Calculated properties

bare monoclinic-phase HfO2 (-111) substrate, surface Hf atom (bonded to 6 O, and to F of the adsorbate; 1.4 Å below the adsorbate-free surface's top heavy atom; one of 2 alike) beside intact adsorbed SiF4, adsorbate coverage of 0.76 per nm² by r2SCAN+rVV10 (remark: at best metastable, as a reacted form is lower) => min. Hf-O bond distance 2.09 angstrom, length of the longest hafnium–oxygen bond 2.15 angstrom, length of the Hf-F bond to the adsorbed species 2.32 angstrom